Calculated properties

Mo(C2H5)F4* fragmentation step giving MoF4* + C2H5* on an Mo(110) slab | rev-vdW-DF2 (remark: this method puts whole depositions too far uphill) | reaction energy with each species adsorbed separately -0.76 eV
amorphous Ta2O5 with 4.7 OH/nm², reaction OH* + BuSH → SBu* + H2O (BuSH = butanethiol), in-plane cell area 1.27 nm² | r²SCAN+rVV10 (remark: not checked against measurements; one patch of a glass that a learned potential made; the slab has a lower form) | reaction energy before product desorption, relative to the separated reactants -0.83 eV | ΔE, separated reactants → separated products -0.07 eV | reaction energy for desorption of the gaseous product 0.76 eV
SiOCH model surface of methylated a-SiO2 (2.8 Si-CH3/nm², 1.4 OH/nm²), reaction RuCpEt(CO)2 → Ru(C5H5)Et(CO)* + CO (RuCpEt(CO)2 = dicarbonyl(cyclopentadienyl)(ethyl)ruthenium) at a full inhibitor layer of bis(dimethylamino)dimethylsilane (bound by SiMe2(NMe2)2 + H* → SiC4H12N* + C2H7N; 0.7 per nm²), in-plane cell area 1.45 nm² | HSE06-D3(BJ)//r²SCAN+rVV10 (remark: not checked against measurements; one patch of a glass that a learned potential made; the slab may have a lower form) | reaction energy before product desorption, relative to the separated reactants 1.90 eV | ΔE, separated reactants → separated products 1.85 eV
the reaction N(CH3)2* → CH3NCH2* + H* on Al/Co-terminated CoAl(110) | RPBE//rev-vdW-DF2 (remark: not checked against measurements) | reaction energy with each species adsorbed separately -0.70 eV
hydroxylated ZrO2(-111) in the monoclinic phase, with 4.5 bridging OH/nm², reaction Ru(chd)(CO)3 → RuC9H8O3* (in which its C bonds to the surface's O; Ru(chd)(CO)3 = tricarbonyl(1,3-cyclohexadiene)ruthenium), in-plane cell area 1.33 nm² | rev-vdW-DF2//r²SCAN+rVV10 (remark: not checked against measurements) | reaction energy before product desorption, relative to the separated reactants -0.19 eV
the reaction CH3CH(CH3)NH2* → CH3CH(CH3)NH* + H* on Al/Ni-terminated NiAl(110) | r²SCAN+rVV10//rev-vdW-DF2 (remark: not checked against measurements) | reaction energy with each species adsorbed separately 0.02 eV
the reaction cyclo[CH(CH3)CH2CH2CH2CH2]* → cyclo[C(CH3)CH2CH2CH2CH2]* + H* on Ru(0001) | rev-vdW-DF2 (remark: not checked against measurements) | reaction energy with each species adsorbed separately 0.01 eV
the reaction CHCHCHCCCHO* → CCHCHCCCHO* + H* on Rh(211) | rev-vdW-DF2 (remark: not checked against measurements) | reaction energy with each species adsorbed separately -0.41 eV
bare TiN(100), reaction MoOCl4 → MoOCl3* + Cl* at a full inhibitor layer of pyridine (bound by pyridine → C5H4N* + ½ H2; 4.5 per nm²), 1.78 nm² cell | r²SCAN+rVV10 (remark: not checked against measurements; a product has no bond to the surface, and might desorb; its electronic state is in doubt) | reaction energy before product desorption, relative to the separated reactants -2.62 eV
methylated silica glass (SiCOH) with three Si atoms for every two methyl groups (simulation cell Si27C18O45H54), reaction Si-O + NH3 → Si-NH2 + H-O of one molecule with one Si-O bond, single site chosen for a low-energy transition state: bond length 1.64 Å, Si under attack with 3 O and 1 C neighbors, departing O with 2 Si neighbors and a bond angle of 130° | PBE0-D3(BJ) on r²SCAN+rVV10 geometries (remark: the same calculation in r2SCAN+rVV10 missed its lab check on reaction energies; the glass is a bond-switching model) | reaction energy ΔE referenced to the isolated molecule and the bare glass, negative if favorable 0.17 eV
clean (111) facet of Cu, reaction SiH3(NiPr2) → SiH2(NiPr2)* + H* (SiH3(NiPr2) = (diisopropylamino)silane) at a full inhibitor layer of aniline (bound by aniline → C6H6N* + ½ H2; 5.4 per nm²), less one molecule per cell,, in-plane cell area 1.48 nm² | optB88-vdW//r²SCAN+rVV10 (remark: not checked against measurements) | reaction energy before product desorption, relative to the separated reactants 1.51 eV
hydroxylated α-Al2O3(1-102), with 4.1 terminal OH and 4.1 bridging OH per nm², etch step *Al + *OH + HBr(g) → *Al-Br + H2O(g) (HBr turning OH into H2O), 1.22 nm² slab cell | rev-vdW-DF2//r²SCAN+rVV10 (remark: not checked against measurements) | E_rxn, isolated reactants to isolated products -0.01 eV | lowest reaction energy found among the sites, separated reactants to separated products -0.32 eV | final-state energy before desorption, relative to the separated reactants -1.40 eV